First-principles data

| crystal | symmetry | case | functional | remark | result |
|---|---|---|---|---|---|
| MgSnS2 | P-6m2 | - | rev-vdW-DF2 | - | volume per atom 29.5 A^3/atom |
| VGe3 | Pm-3n | - | LDA | - | average DOS within approximately ±0.2 eV of the Fermi level 0.560 states/eV per atom; largest local spin magnetic moment μ$_{spin}$ 1.704 μ_B |
| InPb | Pm$\bar{3}$m, cubic | - | PBE | without LO-TO splitting | highest Γ-point phonon frequency 73 1/cm |
| NbSe$_2$Te$_2$Y | P$\bar{6}$m2, hexagonal | at 8 GPa | rev-vdW-DF2 | - | volume per atom 23.5 A^3/atom |